{"formula": "gaseous Ru(MeCp)H", "case": "name: hydrido(methylcyclopentadienyl)ruthenium", "xc": "binary-encounter-Bethe (BEB) theory on Hartree-Fock orbitals with an ωB97M-V threshold", "remark": "not checked against measurements; Hartree-Fock's electronic state may differ from DFT's", "peak electron-impact TICS [Å²]": 19.7, "electron energy at the peak of the ionisation cross section [eV]": 74}
{"formula": "low-density a-InGaZnO4 (ρ = 5.24 g/cm³)", "case": "O atom (bonded to 2 Ga and 1 Zn; 3.70 Å from the defect) at interstitial H (charge -1; as H on metal; nearest metals Zn at 1.6 Å, Zn at 1.7 Å, In at 3.3 Å, Zn at 3.4 Å and Zn at 3.4 Å)", "xc": "HSE06 on r²SCAN geometries", "remark": "such values missed their lab check; a learned potential made the glass; usually not the lowest form at this charge", "oxygen-17 quadrupolar coupling C_Q [MHz]": 5.49}